Computed values

## Ru(0001), with a quarter layer of O in hcp hollows (2×2), surface Ru atom (bonded to O and 9 Ru, and to Cl of the adsorbate; 1.1 Å below the adsorbate-free surface's top heavy atom; one of 2 alike) beside reacted MoOCl4 (split into Cl3MoO (on O and Ru) and Cl (on Ru)), coverage 0.99 per nm²
PBEsol ΔSCF on r2SCAN+rVV10 geometries results
remark: its lab check passed, but had no case like this; other products may be lower
core-level Ru 3d5/2 binding energy (from the Fermi level, calibrated to one measured line): 280.15 eV
core-level Ru 3d5/2 binding-energy shift (relative to the substrate's own line): 0.16 eV

## fluorinated wurtzite ZnO(10-10), with 11.9 F per nm², ligand transfer F* + SiCl4 → Cl* + SiFCl3, which hands Cl to a top Zn atom (originally bonded to 4 F and 1 O; already with 1 Cl in place of as many F), 1.34 nm² cell
transition-state theory on HSE06-D3(BJ)//r2SCAN+rVV10 results
remark: r2SCAN+rVV10 missed its lab check on barriers; the surface is metastable, as it has a lower form
log10 of the rate of crossing the barrier in s⁻¹ (from the gas at 1 Torr, per free site, 150 °C): -0.4
log10 of the rate of crossing the barrier in s⁻¹ (from the gas at 1 Torr, per free site, 250 °C): -0.2
log10 of the rate of crossing the barrier in s⁻¹ (from the gas at 1 Torr, per free site, 350 °C): 0.0
log10 of the rate constant of crossing the barrier in s⁻¹ (from the adsorbed state, 150 °C): 4.5
log10 of the rate constant of crossing the barrier in s⁻¹ (from the adsorbed state, 250 °C): 5.9
log10 of the rate constant of crossing the barrier in s⁻¹ (from the adsorbed state, 350 °C): 6.8

## Si–N bond cleavage in Si(OH)3-NHBH2 (a cluster model of SiBN) by HF2⁻ in aqueous solution, 3 added explicit waters, c(etchant) = 1 mol/L, along the associative path
B3LYP-D4/C-PCM results
remark: this method missed its lab check; ωB97M-V's Si-N barriers are far below those from measured etch rates
Gibbs energy rise at 25 °C (between the two points that set ωB97M-V's barrier): 82.7 kJ/mol

## Ti(CH3CH(CH3)O)3 adsorbed on N/Ti-terminated TiN(100)
r2SCAN+rVV10//rev-vdW-DF2 results
remark: the same calculation in rev-vdW-DF2 missed its lab check
formation energy (against Ti(s), CH4(g), H2O(g) and H2(g)): 1.08 eV

## wurtzite-type GaN with indium substituted on 4.17% of the cation sites, relaxed lattice parameters and positions (zero stress), one Ga46In2N48 SQS, no configurational averaging
HSE results
remark: not checked against measurements
static permittivity perpendicular to c (at fixed strain): 9.38
static permittivity along c (at fixed strain): 10.41

## wz-Al0.75Sc0.25N:Zn,Ti with 8.33% Zn and 8.33% Ti as percentages of all cation sites, relaxed lattice parameters and positions (zero stress), one Al28Sc12Ti4Zn4N48 SQS, no configurational averaging
r2SCAN+rVV10 results
volume per cation site: 22.97 Å³
c/a ratio: 1.537
mean internal parameter u: 0.3936

## nitrogen incorporated in place of oxygen in an amorphous oxide of In, Ga and Zn in the atomic ratio 1:2:1
HSE results
remark: a learned potential made the glass; not checked against measurements, and a related check on crystals missed
standard deviation over sites of the transition level (+1/-1): 0.23 eV
standard deviation over sites of the transition level above valence band (+1/-1): 0.24 eV

## F-43m 3C-SiC with In impurities filling 6.25% of the Si sites (N_In = 3.0×10²¹ cm⁻³), periodically repeated neutral dopants, lattice constants fixed at the undoped r2SCAN values
r²SCAN results
remark: not checked against measurements
mean linear lattice strain if the cell were freed: 1.052 %
linear lattice strain per dopant density: 3.48 Å³
calculated change in the band gap from the dopants' lattice strain alone: 0.020 eV

## InAs (F-43m) with C replacing 1.56% of the As atoms (2.8×10²⁰ cm⁻³), periodically arranged neutral impurities, cell dimensions from r2SCAN+rVV10 for the undoped crystal, no spin-orbit interaction
r²SCAN results
remark: not checked against measurements
band velocity relative to the undoped band's (corrected for the array's band folding, at the Fermi surface): 0.98
spectral weight kept by the unfolded band (at the Fermi surface): 99 %
share of the band on C (at the Fermi surface): 1.1 %
share of the band on the replaced atom before doping (at the Fermi surface): 1.2 %

## wz-GaN:Ca,Zr with 4.17% Ca and 4.17% Zr as percentages of all cation sites, relaxed lattice parameters and positions (zero stress), one Ga44Ca2Zr2N48 SQS, no configurational averaging
GGA-PBEsol results
remark: the same calculation in r2SCAN+rVV10 missed its lab check
optical permittivity perpendicular to c: 6.03
optical permittivity along c: 6.24

## HfF4 in the amorphous phase, reaction Hf* + 4 F* + 4 HBr(g) → Hf vacancy + HfBr4(g) + 4 HF(g) at a top Hf atom (originally bonded to 6 F), cell area 1.39 nm²
r2SCAN+rVV10 results
remark: this method missed its lab check on which materials etch; one site of one small amorphous model
overall reaction energy per atom removed: 3.75 eV

## cubic Ag in Fm-3m, #225, cell and coordinates from the r²SCAN meta-GGA
GGA-PBEsol results
ballistic conductance per area (across the (001) plane): 0.851 ×10¹⁵ S/m²
ballistic conductance per area (across the (110) plane): 0.904 ×10¹⁵ S/m²
ballistic conductance per area (across the (111) plane): 0.861 ×10¹⁵ S/m²

## In-Ga-Zn oxide (amorphous, 3:2:1 metal atomic ratio), Zn atom (bonded to 4 O; 3.45 Å from the defect) at an O vacancy holding one H (charge +1; as H on metal; the missing O was bonded to 2 In, 1 Ga and 1 Zn; nearest metals Ga at 1.9 Å, Zn at 2.5 Å, In at 2.7 Å, In at 3.1 Å and In at 3.6 Å)
HSE06 on r2SCAN geometries results
remark: such values missed their lab check; a learned potential made the glass
quadrupole coupling C_Q of ⁶⁷Zn: 34.2 MHz

## single gas-phase pair of neutral Ni and Rb atoms, head-on approach along the lowest potential curve found, at the stated c.m. energy
scalar-relativistic Hartree-Fock results
remark: not checked against measurements
distance of closest approach (at 3000 eV): 0.4084 Å

## the reaction CNH* → CN* + H* on Al/Rh-terminated RhAl(110)
r2SCAN+rVV10//rev-vdW-DF2 results
remark: not checked against measurements
reaction energy (each species adsorbed separately): -0.24 eV

## (110) face of silicon in which every outermost atom carries one hydrogen atom, BCl3 adsorbed, supercell area of 1.25 nm²
transition-state theory on HSE06-D3(BJ)//r2SCAN+rVV10 results
remark: not checked against measurements
log10 of the rate constant of molecular desorption in s⁻¹ (150 °C): 12.3
log10 of the rate constant of molecular desorption in s⁻¹ (250 °C): 12.9

## gaseous trimethylantimony (SbMe3), Sb atom (bonded to 3 C), free molecule
r2SCAN ΔSCF on r2SCAN+rVV10 geometries results
remark: its lab check passed, but lacked some of these elements
core-level Sb 3d5/2 binding-energy shift (relative to Sb bonded to 3 H in gaseous SbH3): -1.17 eV
initial-state part of the Sb 3d5/2 shift (relative to Sb bonded to 3 H in gaseous SbH3): -0.68 eV
final-state (screening) part of the Sb 3d5/2 shift (relative to Sb bonded to 3 H in gaseous SbH3): -0.49 eV

## orthorhombic Y3Zn11 in Immm, #71, r²SCAN geometry, a < b < c setting
HSE06 + Boltzmann transport with a constant relaxation time results
remark: the same calculation in r2SCAN missed its lab check on Hall coefficients for a constant mean free path; a component's sign depends on the scattering that is assumed
ordinary weak-field Hall coefficient at 295 K (negative if electron-like) (field along a): 2.24 ×10⁻¹⁰ m³/C
ordinary weak-field Hall coefficient at 295 K (negative if electron-like) (field along b): -0.486 ×10⁻¹⁰ m³/C
ordinary weak-field Hall coefficient at 295 K (negative if electron-like) (field along c): 1.75 ×10⁻¹⁰ m³/C
ordinary weak-field Hall coefficient at 295 K (negative if electron-like) (averaged over directions): 1.17 ×10⁻¹⁰ m³/C

## zinc-blende GaP in F-43m, C on Ga's site, charge +1, no free-carrier scattering, 1e20 defects/cm³, 300 K, relaxation-time approximation
HSE06 (partly with r2SCAN force constants) + T-matrix and Boltzmann transport results
remark: the same calculation in r2SCAN missed its lab check on dopants that give free carriers; the defect's scattering is probably a little low
phonon frequency (below which 50% of the heat is carried): 1.8 THz
phonon mean free path (below which 50% of the heat is carried): 680 nm

## w-Al0.67Sc0.33N with Zn at 6.25% of the metal sites and charge-balancing vacancies at 2.08% of the N sites, zero stress, single Al29Sc16Zn3N47 SQS, lowest-energy unconstrained switching path found, 48 f.u. reversed
HSE06 on r2SCAN+rVV10 geometries results
remark: not checked against measurements
switching barrier: 58.6 meV per formula unit

## hydroxylated α-Al2O3(0001), with 15.3 bridging OH per nm², reaction O-H* + O-SiH2(NEt2)* → (O)2SiH2* + HNEt2 (later ligand exchange; following O-H* + SiH2(NEt2)2 → O-SiH2(NEt2)* + HNEt2; the grafted Si is bonded to one O of the surface), 1.37 nm² cell
r2SCAN+rVV10 results
remark: not checked against measurements
reaction energy (to the separated products, at the best site found): 0.53 eV
reaction energy (to the adsorbed products, before desorption): 0.49 eV

## amorphous SiC:H with a hydrogen content of 42 at.% (simulation cell Si40C44H60), reaction Si-CH3 + H2O → Si-OH + CH4 of one molecule with one Si-CH3 bond, at one 1.88 Å bond picked for a low transition state, with the attacked Si bonded to 2 C and 2 Si, and the leaving C to 3 H and 1 Si at angles of 108°, 109° and 114° to the bond
transition-state theory on r2SCAN+rVV10 results
remark: not checked against measurements; the glass is a bond-switching model; no tunnelling or back reaction
log10 of the prefactor in s⁻¹ (including the zero-point term, 25 °C): 13.2
log10 of the rate constant in s⁻¹ (once the molecule is beside the bond, 400 °C): -1.2
log10 of the rate per bond in s⁻¹ (in equilibrium with the gas at 1 bar, 400 °C): -6.4
log10 of the prefactor in s⁻¹ (including the zero-point term, 400 °C): 11.9
log10 of the rate constant in s⁻¹ (once the molecule is beside the bond, 900 °C): 4.0
log10 of the rate per bond in s⁻¹ (in equilibrium with the gas at 1 bar, 900 °C): -1.4

## clean C54-TiSi2(001), C atom (bonded to 2 H, C and Ga; one of 2 alike) of intact adsorbed GaEt3, 0.64 nm⁻² coverage
r2SCAN ΔSCF on r2SCAN+rVV10 geometries results
remark: its lab check passed, but had no case like this; the thin slab distorts; the surface is metastable, as it has a lower form; at best metastable, as a reacted form is lower
core-level C 1s binding energy (from the Fermi level, calibrated to one measured line): 283.82 eV

## HF2⁻-induced Si–Si cleavage of SiH2(OH)-SiF3 in water (cluster model for Si), 3 added explicit waters, c(etchant) = 1 mol/L, along the associative path
r2SCAN-D4/SMD//B3LYP-D4 results
remark: this method missed its lab check
Gibbs energy of the third intermediate relative to the separated reactants (with the bond broken and a new group on the center, 25 °C): 8.3 kJ/mol
Gibbs energy of the product complex relative to the separated reactants (25 °C): -113.4 kJ/mol